formula, case, method, remark, result
"Si0.75Ge0.25(001)-(2×1), H-covered", "reaction H* + H* → H2(g) (recombinative desorption) at the two atoms of one dimer (Si-H and Si-H), cell cross-section 2.41 nm² parallel to the surface", r2SCAN+rVV10, this method missed its lab check on barriers; one random arrangement of the alloy, activation barrier 2.68 eV; reverse activation energy from the adsorbed products 0.53 eV
α-cristobalite SiO2(101) with 4.9 single silanols per nm², "reaction O-H* + HfBr4 → O-HfBr3* + HBr (first ligand exchange), 1.63 nm² cell", rev-vdW-DF2//r2SCAN+rVV10, r2SCAN+rVV10 missed its lab check on barriers; a lower path may exist, Ea from the adsorbed state 0.59 eV; TS energy vs. separated reactants -0.24 eV; reverse barrier from an intermediate 0.56 eV; overall kinetic barrier for reaction and desorption (largest cumulative climb between any state and a later one) 0.59 eV
bare amorphous HfO2, "ligand transfer O* + SO2Cl2 → O-SO2Cl* + Cl*, which hands Cl to a top Hf atom (originally bonded to 5 O), 1.19 nm² cell", ωB97M-V//r2SCAN+rVV10, not checked against measurements; one patch of a glass that a learned potential made; this method's largest rise lies between other states, Ea from the adsorbed state 0.51 eV; ETS relative to the separated reactants -0.62 eV; reverse reaction barrier 2.73 eV; overall barrier (largest rise from any state to a later one) 0.60 eV
Si(110) surface with all other surface sites capped by H, "reaction AsH2C(CH3)3(g) → AsHC(CH3)3* + H* (dissociative adsorption) at two bonded surface atoms (bare Si and bare Si), cell cross-section 1.25 nm² parallel to the surface", r2SCAN+rVV10, this method missed its lab check on barriers, "Ea from the adsorbed state 0.53 eV; TS energy vs. separated reactants -0.72 eV; Ea,rev 1.61 eV"
clean (110) surface of molybdenum, "reaction InMe3 → InMe2* + Me* (InMe3 = trimethylindium) at a full inhibitor layer of aniline (bound by aniline → C6H6N* + ½ H2; 2.6 per nm²), cell footprint 1.54 nm²", optB88-vdW//r2SCAN+rVV10, not checked against measurements; an unconfirmed saddle; its electronic state is in doubt, activation barrier relative to the adsorbed state 1.99 eV
2×1-reconstructed clean Si(001), "reaction BH3(g) → BH2* + H* (dissociative adsorption) at the two atoms of one dimer (bare Ge and bare Ge), cell cross-section 2.36 nm² parallel to the surface", HSE06-D3(BJ)//r2SCAN+rVV10, r2SCAN+rVV10 missed its lab check on barriers, "Ea from the adsorbed state 0.10 eV; TS energy vs. separated reactants -1.39 eV; Ea,rev 0.12 eV"
Si30B8O72 model of borosilicate glass with four B for every 15 Si, "reaction B-O + H2O → B-OH + H-O of one molecule with one B-O bond, at the bond with the lowest TS energy found", r2SCAN on r2SCAN+rVV10 geometries, "barely checked against measurements; the glass is a bond-switching model; probably about 0.2 eV too low, to judge by coupled cluster on molecules", activation energy Ea from the lowest-energy pre-reaction state at the bond 0.83 eV
"amorphous Si2N2O surface with 1.7 NH2/nm², 3.4 OH/nm² and 3.4 NH/nm²", "etch step (*NH)2(*O)SiF + HF(g) + H2O(g) → (*NH)2SiF2 + *OH + H2O(g) (HF breaking the Si-O back bond, with H2O as the proton's relay), Si site with initial bond lengths Si–F 1.59 Å, Si–O 1.64 Å, Si–N 1.69 and 1.71 Å, 1.64 Å bond cleaved, 1.18 nm² cell", r2SCAN+rVV10, "this method missed its lab check on barriers; a lower path may exist; its edge-sharing tetrahedra may be unusually reactive; one patch of a glass that a learned potential made; one site of one small amorphous model; the surface is metastable, as it has a lower form", Ea (from the adsorbed state) 1.88 eV; ETS (relative to separated reactants) 0.58 eV; reverse activation energy relative to the adsorbed products 2.02 eV
Pt(111) with 0.9×10¹⁴ O/cm² on its terrace, "etch step *PtO + *O → PtO2(g) (the Pt is an adatom, and takes O from the terrace), simulation cell with a 1.07 nm² cross-section parallel to the surface", r2SCAN+rVV10, not checked against measurements; its electronic state is in doubt, "activation barrier 0.75 eV; reverse activation energy from the adsorbed products 0.34 eV; overall barrier height with desorption, max(Ej − Ei) for state j after state i 3.00 eV"
amorphous Al2O3 with 7.2 OH/nm², "reaction CHO2* + H* → HCOOH at a full inhibitor layer of HCOOH (bound by HCOOH + OH* → CHO2* + H2O; 4.5 per nm²), cell footprint 1.11 nm²", ωB97M-V//r2SCAN+rVV10, r2SCAN+rVV10 missed its lab check on layers' densities and losses; one patch of a glass that a learned potential made; other bonds change too; the slab has a lower form, activation energy 1.17 eV; energy of reaction to the adsorbed products 0.97 eV; ΔEr (gaseous product desorbed) 1.50 eV; reaction energy for desorption of the gaseous product 0.53 eV
borophosphosilicate glass with a 3:2:14 molar ratio of boron to phosphorus to silicon (model composition Si28B6P4O75), "reaction P-O + NH3 → P-NH2 + H-O of one molecule with one P-O bond, attack on P in one PO4 unit, breaking a representative 1.57 Å bond to the O that bridges 1 P and 1 Si at 138°", r2SCAN on r2SCAN+rVV10 geometries, "barely checked against measurements; the glass is a bond-switching model; other bonds change too; probably about 0.2 eV too low, to judge by coupled cluster on molecules; the highest of 2 saddles; the H passes by way of another atom; includes the molecule's move from another atom, where it may react more easily; a higher saddle may lie on the way", activation energy Ea from the lowest-energy pre-reaction state at the bond 1.88 eV
amorphous InGaZnO4 with 6.9 OH/nm², "reaction O-H* + Hf(NMe2)4 → O-Hf(NMe2)3* + HNMe2 (Hf(NMe2)4 = tetrakis(dimethylamido)hafnium), cell footprint 1.16 nm²", r2SCAN+rVV10, "this method missed its lab check on barriers; a lower path may exist; a lower, reacted state exists; one patch of a glass that a learned potential made; the slab has a lower form", activation barrier relative to the adsorbed state 0.82 eV